Q: What does r2SCAN meta-GGA give for Pb$_{5}$S$_{4}$Se (I4/m)?
A: The Debye temperature (elastic) is 223.0 K.

Task: estimate the DFT-LDA result for Al$_{2}$BAs$_{3}$ (Imm2).
Answer: volume 19 Å³/atom

Task: estimate the HSE06 hybrid DFT result for Cs2InCl5 (P4/mmm) (+1% uniaxial strain along [100], other dimensions held) (remark: doubtful).
Answer: m$_{h}$* (harmonic average over directions) 1.950 m_e

Q: What does rev-vdW-DF2 give for titanium niobium tin sulfide (TiNbSn$_{2}$S$_{8}$) (P2/m)?
A: The formation enthalpy is -0.9 eV/atom.

Q: What does r2SCAN+D3(BJ) give for C22H12S4 (P-1) (remark: doubtful: the cell isn't fully relaxed)?
A: The calculated direct band gap is 1.751 eV.

When unstrained Fe (Im-3m) is measured, the band gap is 0 eV (a metal, no gap).
Q: What does DFT-LDA give for bcc Fe (biaxial ε$_{∥}$ = +1%, (110) plane)?
A: The calculated band gap E$_{g}$ is 0.0 eV.

Task: estimate the PBEsol+D3(BJ) result for aluminum nitride (AlN) (applied [1$\bar{1}$00]–[11$\bar{2}$0] shear of +3%).
Answer: CBM effective mass 0.30 m_e

Q: What does r2SCAN meta-GGA give for elpasolite GaKCs$_{2}$F$_{6}$ (+3% axial strain in the [001] direction)?
A: The volume is 18 Å³/atom.

Q: What does r2SCAN+D3(BJ) give for WSeS (C2/m) (ordered C2/m structure with 55% unlike-atom pairs)?
A: The formation enthalpy is -0.8 eV/atom.

Task: estimate the PET-MAD-S 1.6 (machine-learned potential) result for NbSi$_{6}$C$_{3}$Ge$_{4}$ (R3m).
Answer: G$_{Hill}$ 51.01 GPa, VRH-averaged elastic modulus E 133.0 GPa, C$_{11}$ 173.8 GPa, C$_{12}$ 63.98 GPa, C$_{13}$ 75.72 GPa and C$_{33}$ 255.1 GPa

Task: estimate the DFT-LDA result for Ni$_{2}$SSe$_{2}$ (R$\bar{3}$m) (under 3 GPa).
Answer: volume 15 Å³/atom

Q: What does DFT (PBEsol) give for rubidium cobalt hydride (Rb$_{3}$CoH$_{6}$) (Fm$\bar{3}$m)?
A: The G$_{Hill}$ is 15.93 GPa, the VRH-averaged elastic modulus E is 39.67 GPa, the C$_{11}$ is 52.39 GPa, the C$_{12}$ is 12.70 GPa and the C$_{44}$ is 13.75 GPa.

Q: What does optB88-vdW give for SnSbO$_{4}$ (I$\bar{4}$m2)?
A: The formation enthalpy is -1.4 eV/atom.

Q: What does HSE06 hybrid DFT give for yttrium scandium carbide (Y$_{3}$Sc$_{3}$C$_{2}$) (C2)?
A: The calculated band gap E$_{g}$ is 0.0 eV.

Task: estimate the HISS result for CO$_{2}$-III.
Answer: calculated band gap E$_{g}$ 9.3 eV

Q: What does PBEsol+DMFT give for Mn6ZnSnN2 (P4/mmm) (+3% uniaxial strain along [100])?
A: The largest paramagnetic-state d-shell local moment at long times is 3.237 μ_B and the max. instantaneous d moment is 3.463 μ_B.